At the DFT-HSE06 level, ZrRu2Sn (Fm-3m) (+1% biaxial strain in the (001) plane) shows a lowest optical phonon frequency at Γ (imaginary shown as negative) of 183.1 cm-1. At the DFT-HSE06 level, NaAlSe2 (C2/c) shows a lowest optical phonon frequency at Γ (imaginary shown as negative) of 58.31 cm-1. At the r2SCAN+D4 level, Fr2KBiH2F4 (I4/mmm) shows a lowest optical phonon frequency at Γ (imaginary shown as negative) of -29.22 cm-1, an average high-frequency dielectric constant of 2.905, a n_avg (long-wavelength limit, mean over directions) of 1.704 and a linear birefringence (e-ray index minus o-ray index) of 0.186. At the DFT (LDA) level, ordered Ga0.25In0.75As0.5P0.25Sb0.25 (Cm) shows a lowest optical phonon frequency at Γ (imaginary shown as negative) of 48.56 cm-1. According to DFT-r2SCAN, Au3Cu (Pm-3m) (+2% biaxial strain in the (110) plane) has a lowest optical phonon frequency at Γ (imaginary shown as negative) of 67.80 cm-1. At the DFT (LDA) level, CsZnTlF4 (I4mm) (+3% [001] uniaxial strain) shows a lowest optical phonon frequency at Γ (imaginary shown as negative) of 37.84 cm-1, an average high-frequency dielectric constant of 3.070, a n_avg (long-wavelength limit, mean over directions) of 1.752 and a linear birefringence (e-ray index minus o-ray index) of -0.052. According to r2SCAN+rVV10, AlBN2 (Cm) (biaxial ε∥ = +0.75%, (001) plane) has a lowest optical phonon frequency at Γ (imaginary shown as negative) of 251.3 cm-1, an average lattice thermal conductivity at 300 K of 207.0 W/(m K) and an isotopically pure lattice thermal conductivity κ_pure at 300 K, averaged over x, y and z of 213.9 W/(m K). According to r2SCAN+D3(BJ), beta-indium(II) selenide (-1% [11-20] uniaxial strain) has a lowest optical phonon frequency at Γ (imaginary shown as negative) of 16.39 cm-1. According to DFT-PBEsol, GaAlPBi (P3m1) has a lowest optical phonon frequency at Γ (imaginary shown as negative) of 43.04 cm-1. Experiment gives unstrained CaSiO3 (wollastonite, P-1) a refractive index of 1.632 (at 589 nm, single listed value). At the r2SCAN+D3(BJ) level, cubic monocalcium silicate perovskite (biaxial ε∥ = +4.5%, (110) plane) shows a lowest optical phonon frequency at Γ (imaginary shown as negative) of 147.4 cm-1, an average high-frequency dielectric constant of 3.600 and a n_avg (long-wavelength limit, mean over directions) of 1.897. According to PET-OMAD-S (machine-learned potential), RhSn2 (Fm-3m) has a lowest optical phonon frequency at Γ (imaginary shown as negative) of 143.6 cm-1. According to DFT-PBEsol, HgPb3Se3Te (R3m) (at 6 gigapascals) has a lowest optical phonon frequency at Γ (imaginary shown as negative) of 29.50 cm-1. According to DFT-PBEsol, CaPdAlSi2 (I-4m2) (biaxial ε∥ = +3.6%, (100) plane) has a lowest optical phonon frequency at Γ (imaginary shown as negative) of 75.40 cm-1. According to DFT-PBEsol, Ba5Ta4O15 (P-3m1) (biaxial ε∥ = +3%, (0001) plane) has a lowest optical phonon frequency at Γ (imaginary shown as negative) of 45.89 cm-1, an average high-frequency dielectric constant of 4.816, a n_avg (long-wavelength limit, mean over directions) of 2.195 and a linear birefringence (e-ray index minus o-ray index) of -0.145. According to DFT-HSE06, K3In2Br5 (I4/mmm) has a lowest optical phonon frequency at Γ (imaginary shown as negative) of 16.17 cm-1. At the DFT-PBEsol level, Sr2RuN2 (I4/mmm) shows a lowest optical phonon frequency at Γ (imaginary shown as negative) of 107.1 cm-1.